DFT results

| Formula | Space group | Case | Method | Remark | Result | measured |
|---|---|---|---|---|---|---|
| L10 NiPt | P4/mmm | (110) surface, 5.8 Å film | DFT (PBE) | - | electronic DOS in a window of about ±0.2 eV centered on the Fermi energy 1.774 states/eV per atom; spin polarization ratio near the Fermi energy -40.52 %; maximum site-projected spin moment 0.864 μB | - |
| O3-type NaCrS2 | R-3m | P substituting for S, 1 in 14 | DFT (r2SCAN) | - | substitution energy 2.53 eV | - |
| Mg4AsBrCl4 | Amm2 | - | DFT (PBEsol) | - | low-frequency dielectric constant 17.8 | - |
| LaMn2Si2 | I4/mmm | (101) surface, 11.1 Å film | BLYP | - | magnetic moment per atom 0.80 μB/atom | - |
| ordered Ge1.5Si1.5N4 | Cc | indium replacing germanium (InGe) (site 2 of 3), substitution level 1/6 | DFT (PBE) | - | a-axis lattice constant 8.192 Å; cell parameter along the b axis 14.21 Å; c-axis lattice parameter 5.843 Å; average nearest-neighbor distance at the 4-coordinate dopant site 2.063 Å; change in average atomic volume 2.987 % | - |
| TaWS2Se2 | P3m1 | neutral sulfur vacancy defect (VS) (next to 3 W), 24-atom supercell, referenced to the pure elements | PBE+D3(BJ) | - | ΔEf 3.93 eV | - |
| HfPtS4 | P2/m | sheet, 1 layer | DFT (PBEsol) | doubtful: it includes the strain energy of another functional's geometry | heat of formation -0.91 eV/atom | - |
| titanium monoselenide (TiSe) | Pnma | (001) face, slab thickness = 6.2 Å | DFT (PBE) | doubtful: it includes the strain energy of another functional's geometry | surface energy 0.90 J m⁻² | - |
| hexagonal close-packed nickel (0001) surface | - | slab thickness = 11.9 Å | WC | - | calculated band gap 0.00 eV | bulk Ni (phase not stated): band gap 0 eV (a metal, no gap) |
| hafnium diselenide (HfSe2) | - | isolated sheet | DFT (LDA) | - | a-axis lattice constant 3.688 Å; mean nearest-neighbor separation 2.641 Å; vertical height h between the lowest and highest atoms 3.124 Å; mean separation ⟨d⟩ between selenium and its 3 closest neighbors 2.641 Å | - |
| WGeSi | C2/m | (001) surface, 18.1 Å film | DFT (PBE) | - | calculated band gap 0.00 eV | - |
| GaSe | - | sheet | HSE06@PBE | - | calculated maximum gap around the Fermi energy 2.707 eV; calculated occupied-unoccupied gap 2.707 eV | - |
| W2Mo (10-10) surface | P-3m1 | slab thickness = 3.9 Å | PET-OMAD-S (machine-learned potential) | - | surface energy 3.60 J m⁻² | - |
| PtNi2CuAl6 | P3m1 | (11-20) surface, 4.1 Å film | r²SCAN+rVV10 | doubtful: it includes the strain energy of another functional's geometry | surface energy 1.80 J m⁻² | - |
| r-boron nitride | - | neutral oxygen at an interstitial site (O_i), 50-atom simulation cell, N-rich chemical potentials | optB86b-vdW | doubtful: it includes the strain energy of another functional's geometry | ΔEf 1.47 eV | - |
| Hf4N3 | I4/mmm | - | DFT (PBEsol) | - | heat of formation -1.62 eV/atom | - |
| MgCdZnO3 | P2_1/m | gallium replacing cadmium (GaCd), substitution level 1/4 | DFT (r2SCAN) | - | calculated maximum gap around the Fermi energy 1.438 eV; calculated occupied-unoccupied gap 0.000 eV | - |
| ordered HgS0.2Te0.8 | Imm2 | - | Stillinger-Weber (force field) | - | min. optical phonon freq. at Γ (imag. as negative) 33.32 1/cm | - |
| wurtzite CdTe | P63mc | Mn substituting for Cd, under +1.6% of biaxial strain in the (0001) plane, 25% Mn | LAK | - | net magnetic moment of the simulation cell (spin only) 5 μB; maximum site-projected spin moment 4.461 μB | - |
| ordered Ge0.5Si0.5O2 (110) surface | C222_1 | slab thickness = 15.2 Å | HSE06@PBE | - | EA 3.64 eV | - |
| m-hafnium oxide | - | - | HSE06@PBE | - | calculated maximum gap around the Fermi energy 5.828 eV; calculated occupied-unoccupied gap 5.828 eV | band gap 5.7 eV (monoclinic) |
| LaNbInC | P6_3mc | aluminum replacing indium (AlIn), 12.5% Al doping | DFT (PBE) | - | a-axis lattice constant 3.337 Å; c-axis lattice parameter 16.55 Å; average nearest-neighbor distance at the 15-coordinate dopant site 3.435 Å; change in average atomic volume -0.811 % | - |
| GeSi4C | Imm2 | neutral antisite silicon on the germanium sublattice (SiGe), periodic cell with 30 atoms | GFN1-xTB (tight binding) | - | electronic DOS in a window of about ±0.4 eV centered on the Fermi energy 0.113 states/eV per atom | - |
| HfTaSi2 | P4/mmm | neutral silicon vacancy defect (VSi) (next to 4 Hf and 2 Ta), periodic cell with 32 atoms | DFT (PBEsol) | - | electronic DOS in a window of about ±0.4 eV centered on the Fermi energy 0.472 states/eV per atom | - |
| RuIr | R-3m | (11-20) surface, 4.1 Å film | revPBE | - | electronic DOS in a window of about ±0.2 eV centered on the Fermi energy 1.195 states/eV per atom | - |
| PdNb2S3Se3 | Cm | - | PBE+D3(BJ) | - | a-axis lattice constant 11.99 Å; cell parameter along the b axis 3.279 Å; c-axis lattice parameter 10.07 Å; mass per unit volume 5.819 g/cc; mean nearest-neighbor separation 2.459 Å; β angle of the conventional unit cell 115.6 degrees | - |
| titanium oxybromide (TiOBr) | - | isolated sheet | DFT (r2SCAN) | - | electronic DOS in a window of about ±0.4 eV centered on the Fermi energy 0.541 states/eV per atom | - |
| In3GaSe5S | P1 | - | DFT (LDA) | - | ΔE_mix vs. R3 In3GaS6 and R3 In3GaSe6 3.305 meV per atom | - |
| zinc selenide (ZnSe) | - | (10-10) thin film, film thickness ~10 Å | DFT (PBE) | - | calculated minimum vertical band gap 1.650 eV | - |
| AgAlSSe (010) surface | Cc | slab thickness = 8.2 Å | DFT (PBE) | - | surface energy 0.36 J m⁻² | - |
| V4GeS8 | I-4m2 | neutral V vacancy, 26-atom cell, from the pure elements | DFT (PBE) | - | ΔEf 2.89 eV | - |
| CuBiTeSe | Pmc21 | - | PW91 | doubtful: it includes the strain energy of another functional's geometry | heat of formation -0.16 eV/atom | - |